Calculated properties

harmonic transition-state theory on r²SCAN+rVV10//rev-vdW-DF2 gives RuO3(OH)* + H* -> RuO3* + H2O* on Ru (10-15) (remark: the same calculation in rev-vdW-DF2 missed its lab check on barriers; the saddle is only one stage's, and another may be higher; DFT didn't follow the whole path) a log10 of the forward rate constant in s⁻¹ (200 °C, per site at unit coverages) of 0.3, a log10 of the forward rate constant in s⁻¹ (300 °C, per site at unit coverages) of 2.6, a log10 of the forward rate constant in s⁻¹ (400 °C, per site at unit coverages) of 4.2 and a log10 of the backward rate constant in s⁻¹ (300 °C, per site at unit coverages) of 4.2.